Calculated properties

Sc4As3Se (Pm-3m), neutral native Se interstitial, periodic cell with 32 atoms; BEEF-vdW; DOS within ~0.4 eV of EF: 0.239 states/eV per atom
Ti8Fe3CoIn4 (P1); PBEsol; DOS within ~0.4 eV of EF: 0.859 states/eV per atom; alloy formation enthalpy from the C2/m parent compounds Ti2CoIn and Ti2FeIn: 1.334 meV atom⁻¹
MnPt2Cu5 intermetallic (Pbam), neutral Pt vacancy, periodic cell with 32 atoms; PBEsol; DOS within ~0.4 eV of EF: 0.371 states/eV per atom; electron spin polarization in an energy window around EF: -3.94 %; total magnetic moment per cell: 0.104 Bohr magnetons; maximum local spin moment: 3.719 Bohr magnetons
Zr6N2O (Pnnm), neutral B interstitial, 36-atom cell; LDA; DOS within ~0.4 eV of EF: 0.642 states/eV per atom
Ba4SrAu5 intermetallic (P4/mmm); rMS-RPBEl; DOS within ~0.4 eV of EF: 0.705 states/eV per atom
HfTiV3Mo2 intermetallic (C2/m); HSE06; DOS within ~0.4 eV of EF: 0.871 states/eV per atom
copper gold oxide CuAuO2 (I4122), substitutional Ni impurity at the Au site, site fraction 1/8; PBEsol; DOS within ~0.4 eV of EF: 0.487 states/eV per atom
BaZnSn intermetallic (Cmcm); optB88-vdW; DOS within ~0.4 eV of EF: 0.324 states/eV per atom
Heusler-type trimanganese silicide, substitutional Ag impurity at the Mn site (next to 4 Mn and 4 Si), site fraction 1/24; PBEsol (remark: doubtful); DOS within ~0.4 eV of EF: 0.885 states/eV per atom; electron spin polarization in an energy window around EF: 57.42 %; total magnetic moment per cell: 12.32 Bohr magnetons; maximum local spin moment: 2.269 Bohr magnetons
Zr2Hf3C2N3 (I4mm), neutral N vacancy (site 3 of 3), periodic cell with 50 atoms; r2SCAN; DOS within ~0.4 eV of EF: 0.253 states/eV per atom
Co2Al5 intermetallic (P63/mmc), substitutional Ir impurity at the Co site (12-fold site), site fraction 1/8; r2SCAN+rVV10; DOS within ~0.4 eV of EF: 0.244 states/eV per atom
manganese cobalt silicide MnCo2Si (P4/mmm); PBEsol; DOS within ~0.4 eV of EF: 0.427 states/eV per atom; maximum local spin moment: 2.910 Bohr magnetons; vs observed: MnCo2Si (Heusler, Fm-3m): ordered moment 3.57 μB (for Mn)